Simulation summary

When a Zn atom (bonded to 5 O; 3.09 Å from the defect) at interstitial H (charge -1; as a hydroxyl; nearest metals Ga at 2.6 Å, Ga at 2.6 Å, Zn at 3.1 Å, Zn at 3.1 Å and Zn at 3.2 Å) in amorphous InGaZnO4 (cooled at 3 K/ps) is calculated with HSE06 on r2SCAN geometries (remark: such values missed their lab check; a learned potential made the glass; metals trap two of the electrons, and in HSE06 such forms are almost never as stable as charge +1; includes a lasting rearrangement of the glass), the QCC C_Q for Zn-67 is 28.5 MHz.